Simulation summary

compound, symmetry, system, method, remark, result
Mg1 Sn1, Pm-3m, -, DFT (PBEsol), -, volume 24 Å³ per atom
N4 Sn1 Ti1 V1, Cmc21, -, DFT (PBEsol), -, energy of formation -0.6 eV per atom
Au1 Ni2 Zn1, P4/mmm, at 5 GPa, HISS, doubtful: the cell isn't fully relaxed, density of states within about 0.2 eV of the Fermi level 0.250 states/eV per atom; spin polarisation near the Fermi level -12.21 %; largest spin moment on one atom 0.996 μB
AgCuBr6, P312, -, DFT-LDA, doubtful: it relaxed to a cell whose proportions differ from the given one's by over 8%, volume 23 Å³ per atom
Cl2 H4 K3 Rb3, C2, -, DFT (PBEsol), -, volume 28 Å³ per atom
Ruddlesden–Popper Sr3Ti2O7, -, -1.5% biaxial strain in the (110) plane, DFT (PBEsol), -, mean electron mass 0.57 electron masses
Nb1 S8 Ta1, P422, -, PET-OMat-S (machine-learned potential), -, energy of formation -0.6 eV per atom
La1 O9 Sc1 Y4, Cm, -, DFT (PBEsol), -, volume 13 Å³ per atom
Ag3 P11, Cm, "+2% biaxial strain in the (100) plane, other dimensions held", HSE06 hybrid DFT, -, calculated smallest direct gap 1.922 eV; median energy of the optical transitions 4.803 eV
Au2 Pb3, P63/mmc, "+1% biaxial strain in the (0001) plane, other dimensions held", PET-MAD-S 1.6 (machine-learned potential), -, "energy relative to the unstrained cell 1.967 meV/atom; mean in-plane stress, positive in tension 1.137 GPa"
Ag2 Au1 Cu5, Amm2, at 15 GPa, r2SCAN meta-GGA, -, lattice constant a 3.707 Å; lattice constant b 7.258 Å; lattice constant c 7.519 Å; density 11.99 g/cm³; mean distance to the nearest neighbour 2.569 Å; shortest distance from Cu to its first shell of neighbours 2.545 Å
As1 Ge1 P1 Sn1 Zn1, P1, +1% biaxial strain in the (001) plane, r2SCAN meta-GGA, -, volume 22 Å³ per atom